Computed values

monoclinic LaHfSbO5 (P2_1/c)
functional: r2SCAN+rVV10
formation energy: -3.04 eV per atom

Hf4Ni5Sn4 (P-43m)
functional: r²SCAN
remark: the magnetic order is undecided
magnetic moment: 0.02 μB per atom

orthorhombic Ag2ZrGa (Pmma)
functional: r²SCAN
formation energy: -0.34 eV per atom

tetragonal ordered Mg0.875Zn0.125CoN (P-4m2)
functional: r²SCAN
density: 4.65 g/cm³
energy above competing phases: 210 meV/atom
cohesive energy: 3.98 eV/atom
states at Fermi level: 0.11 per eV per atom

hexagonal Cu2TiSeO6 (P6_322)
functional: r2SCAN+rVV10
density: 5.27 g/cm³
energy above competing phases: 294 meV/atom
cohesive energy: 4.59 eV/atom
states at Fermi level: 0.12 per eV per atom

V2(CN2)N2 (C2/m)
functional: r²SCAN
magnetic moment: 0.00 μB per atom

monoclinic Ba2Bi2OSe4 (C2/m)
functional: r²SCAN
formation energy: -1.48 eV per atom

orthorhombic Ti2TaN2 (Cmce)
functional: r²SCAN
density: 8.82 g/cm³
energy above competing phases: 10 meV/atom
cohesive energy: 6.94 eV/atom
states at Fermi level: 0.40 per eV per atom

monoclinic MnCo3B4 (Pm)
functional: r²SCAN
bulk modulus: 269 GPa

triclinic TlSr4Hf12TaO32 (P-1)
functional: HSE06
computed band gap with spin-orbit coupling: 5.20 eV
density: 8.95 g/cm³
energy above competing phases: 21 meV/atom

orthorhombic Sn2Sb2O5 (Cmce)
functional: r2SCAN+rVV10
computed band gap: 2.07 eV

BiMo2O7 (P21)
functional: r2SCAN+rVV10
volume: 13.2 Å³ per atom

cubic Na3TmSb2 (Ia-3)
functional: HSE06
remark: 4f levels left out
computed band gap: 1.95 eV

orthorhombic VTeF (Cmmm)
functional: r2SCAN+rVV10
volume: 18.5 Å³ per atom

MgSnP2 (Pca21)
functional: HSE06
computed band gap: 2.16 eV

tetragonal BaMg2P2 (I4/mmm), compare: structure
functional: PBEsol against the same structure
energy in PBEsol above the lower structure in its try's report: 31 meV per atom

triclinic ScZr3N5 (P-1)
functional: r²SCAN
formation energy: -1.86 eV per atom

triclinic TlCd5O(OH)6F5 (P1)
functional: r2SCAN+rVV10
volume: 11.3 Å³ per atom

monoclinic Nb2VS9 (P2_1/m), double counting: fixed, bands: pbesol, kelvin: 600
functional: PBEsol+DMFT at 600 K with a fixed double counting, paramagnetic
paramagnet's gap by DMFT: 0.2 eV
paramagnet's largest lasting local moment along one axis by DMFT: 1.25 μB
largest instantaneous local moment along one axis by DMFT: 1.97 μB

Ti2Ga2N (P-3m1)
functional: r²SCAN
volume: 14.0 Å³ per atom

triclinic TiSi2O5 (P1)
functional: r2SCAN+U
density: 2.85 g/cm³
energy above competing phases: 71 meV/atom

tetragonal SrScO2 (P4/mmm)
functional: r²SCAN
density: 4.47 g/cm³
energy above competing phases: 115 meV/atom
cohesive energy: 5.95 eV/atom
states at Fermi level: 0.14 per eV per atom

AgNiPS4 (C2/m)
functional: r2SCAN+rVV10
largest atomic moment: 1.40 μB
magnetisation: 0.00 T
lead of parallel spins over the best other order: -18 meV per magnetic atom

CaMgTe2 (R-3m)
functional: r2SCAN+rVV10
magnetic moment: 0.00 μB per atom